{"compound": "N2 on S's site in free-standing monolayer 2H-MoS2", "method": "dielectric-dependent range-separated hybrid r²SCAN", "charge state with the lowest formation energy at midgap E_F [e]": 0.00, "upper end of the range of stable charges [e]": 1, "lowest accessible stable charge state q [e]": -1}
{"compound": "gas-phase reaction Si2H6 + HF → SiH2(SiH3)F + H2", "method": "ωB97M(2)//PBE0-D3(BJ)", "remark": "not checked against measurements; the barrier from the reactants' complex may be much higher", "single-step enthalpy barrier at 298 K from separated reactants [kJ mol⁻¹]": 135.5}
{"compound": "bare TiN(100) slab", "system": "MoCl5 adsorbed on a full inhibitor layer of benzenethiol (bound by PhSH → C6H5S* + ½ H2; 2.8 per nm²), less one molecule per cell,, 1.78 nm² periodic slab model", "method": "transition-state theory on optB88-vdW//r²SCAN+rVV10", "remark": "not checked against measurements; the inhibitors move aside, over an unknown barrier; with estimated vibrations", "activation energy for molecular desorption from the Arrhenius equation at 400 °C [eV]": 4.89, "log10 of the rate coefficient for molecular desorption in s⁻¹ at 250 °C": -27.9, "log10 of the rate coefficient for molecular desorption in s⁻¹ at 400 °C": -17.4, "log10 of the rate coefficient for molecular desorption in s⁻¹ at 550 °C": -10.7}
{"compound": "non-crystalline TiO2 with 4.1 surface OH groups per square nanometer", "system": "reaction O-H* + Hf(NMe2)4 → O-Hf(NMe2)3* + HNMe2 (Hf(NMe2)4 = tetrakis(dimethylamido)hafnium) at a full inhibitor layer of bis(dimethylamino)dimethylsilane (bound by SiMe2(NMe2)2 + H* → SiC4H12N* + C2H7N; 2.0 per nm²), less one molecule per cell,, 1.46 nm² supercell, gas pressure 10 Pa", "method": "transition-state theory on optB88-vdW//r²SCAN+rVV10", "remark": "not checked against measurements; an unconfirmed saddle; one patch of a glass that a learned potential made; with estimated vibrations", "log10 of the net rate per site in s⁻¹ at 150 °C, ignoring competing reactions": 3.9, "log10 of the net rate per site in s⁻¹ at 250 °C, ignoring competing reactions": 4.1, "log10 of the net rate per site in s⁻¹ at 350 °C, ignoring competing reactions": 3.9}
{"compound": "interstitial C at the coincidence interface of Si-terminated NiSi2(111) with Ti-terminated TiN(111)", "system": "solute coverage 1 atom per 0.88 nm², 7:12 coincidence cell, 10.9° rotation, TiN strained -2.8% and -2.8%", "method": "r²SCAN", "remark": "this method missed its lab check; an idealized interface, with no sites tried inside the TiN; the conductor would break within itself first", "Δ(2γ_int) per solute atom in the Rice-Wang model, solute on the NiSi2 fracture surface (negative = embrittling) [eV]": 1.05, "shift in the work of separation per unit interface area due to segregation, for cleavage leaving the solute on NiSi2 [J/m^2]": 0.19}
{"compound": "t-phase Hf0.5Zr0.5O2 (P42/nmc) with 6.25% Ga (cation-site basis) and 1.56% compensating O vacancies (O-site basis)", "system": "+2% biaxial strain relative to the polar phase's (111) plane, lowest-energy orientation for this phase, one Hf15Zr15Ga2O63 SQS cell", "method": "HSE06 on r²SCAN+rVV10 geometries", "remark": "the same calculation in r2SCAN+rVV10 missed its lab check; the tetragonal cell is distorted, and is tetragonal only on average", "energy relative to the polar o-phase (Pca2_1) film [meV per formula unit]": 7.0}
{"compound": "Ag", "space_group": "Fm-3m", "system": "chlorine interstitial (Cl_i)", "method": "r²SCAN + defect scattering theory", "dρ_0/dc (c → 0) [μΩ cm per at.%]": 7.20}
{"compound": "the aqueous cleavage of the Si-N bond of Si(NH2)(OH)2-NHSiH3 (a cluster model of silicon nitride) by acid hydrolysis with H3O⁺", "system": "3 further explicit waters, etchant at 1 mol/L, associative path", "method": "ωB97M-V/SMD//B3LYP-D4", "remark": "this method missed its lab check", "G(reactant complex) − G(separated reactants) at 25 °C [kJ mol⁻¹]": -11.3, "first transition-state free energy referenced to the reactants at infinite separation (silicon–oxygen bond formation, 25 °C) [kJ mol⁻¹]": 4.7, "free energy of intermediate 1 (adduct) at 25 °C with respect to the separated reactants [kJ mol⁻¹]": -7.2, "Gibbs free energy change from the separated reactants to the second intermediate, an adduct, at 25 °C [kJ mol⁻¹]": 7.3, "Gibbs free energy change at 25 °C from the isolated reactants to the third transition state (transfer of hydrogen) [kJ mol⁻¹]": 7.8, "G(INT3, adduct) − G(separated reactants) at 25 °C [kJ mol⁻¹]": -40.0}
{"compound": "isolated neutral Ar–Hg atom pair", "system": "lowest-lying state found, taken as positive with the positive pole at Hg", "method": "scalar-relativistic r²SCAN", "dipole at 3.5 Å internuclear separation [D]": -0.21}
{"compound": "the gas-phase ion-pair formation e⁻ + TeO2F2 → TeOF2⁺ + O⁻ + e⁻", "method": "PBE0-D3(BJ)//ωB97X-D3(BJ)", "remark": "not checked against measurements", "thermodynamic threshold (T = 0 K) [eV]": 11.33}
{"compound": "gaseous ZrF2(NH2)⁺", "system": "singlet, cation of: amidodifluorozirconium", "method": "ωB97X-D3(BJ)", "net atomic charge of zirconium in the Hirshfeld scheme [e]": 1.37, "Hirshfeld net atomic charge on each fluorine [e]": -0.20, "Hirshfeld charge of the amido ligand [e]": 0.04}
{"compound": "amorphous In-Ga-Zn-O (In:Ga:Zn = 5:1:3)", "system": "O atom (bonded to 1 In, 1 Ga and 2 Zn; to 2 In and 1 Ga without the defect; 3.41 Å from the defect) at interstitial H (charge -1; as a hydroxyl; nearest metals In at 2.5 Å, In at 2.6 Å, In at 2.6 Å, In at 2.7 Å and Zn at 3.4 Å)", "method": "LAK on r²SCAN geometries", "remark": "such values missed their lab check; a learned potential made the glass; it may ionize in a larger cell; metals trap two of the electrons, and in HSE06 such forms are almost never as stable as charge +1; includes a lasting rearrangement of the glass", "NQCC C_Q for ¹⁷O [MHz]": -2.79}
{"compound": "NMe3 adsorbed on amorphous SiO2 with 4.1 F per nm²", "system": "coverage 0.69 per nm², intact", "method": "ωB97M-V//r²SCAN+rVV10", "remark": "not checked against measurements; one small patch, and a learned potential made the glass; the surface is metastable, as it has a lower form", "electronic adsorption energy ΔE_ads, exothermic negative [eV]": -0.66}
{"compound": "Sn in place of one Al atom 2.7 Å below the Al-terminated γ-TiAl(110) surface", "system": "indices of the four-atom cell", "method": "RPBE on rescaled rev-vdW-DF2 geometries", "remark": "the same calculation in rev-vdW-DF2 missed its lab check on pure metals", "E_f(Sn_Al) with μ_Sn from solid α-Sn and μ_Al from solid Al [eV]": 0.41, "impurity segregation energy, E(this site) − E(same site type 5.5 Å deep) [eV]": 0.00}
{"compound": "O vacancy in a TiN(001)/amorphous Al2O3/TiN(001) stack", "system": "2.2 Å from the terminating plane of the electrode at interface 1, local bonding 3 Al + 1 Ti, density per area 8.6×10¹³ cm⁻²", "method": "HSE", "remark": "one site in one model; includes a wider rearrangement of the stack; not checked against measurements", "defect formation energy for electrons exchanged with the electrode Fermi level, with respect to O2 molecules [eV]": 6.44, "electrode scavenging energy for this O, substituting an interior N that is pushed to or towards the interface, negative if favorable [eV]": 7.30, "O scavenging energy with this site's O substituting at an already empty N site in the electrode (negative = energy gain) [eV]": 2.42, "ΔE_seg of O from this site to the nearer interface (negative = favourable) [eV]": 1.40}
{"compound": "cleavage of the In–P bond by HF in water for the In(OH)2(H2O)-PH2 cluster model of InP", "system": "extra explicit waters: 3, etchant: 1 M, path: new group binds to the metal first", "method": "r²SCAN-D4/SMD//B3LYP-D4", "remark": "this method missed its lab check; no saddle was found, so a constrained structure stands in for it; includes the metal's uptake of water; the metal may hold too few waters", "G(TS2) − ΣG(isolated reactants) for the In–F bond-forming step at 25 °C [kJ mol⁻¹]": 31.1}